DFT results

am-InGaZnO4, In atom (neighbours O at 2.05, 2.10, 2.13, 2.15 and 2.25 Å; nearest metal Ga at 3.04 Å; 4.07 Å from the defect) at an O vacancy (charge +1; the missing O was bonded to 1 In, 1 Ga and 1 Zn; nearest metals In at 1.9 Å, Zn at 2.1 Å, Ga at 2.3 Å, In at 3.0 Å and In at 3.4 Å) | HSE06 on r2SCAN geometries (remark: a learned potential made the glass; it may ionize in a larger cell; this form is never the stable one in HSE06) | net s spin on the atom (in its PAW sphere) 0.003 electrons | net p spin on the atom (in its PAW sphere) 0.001 electrons | net d spin on the atom (in its PAW sphere) 0.000 electrons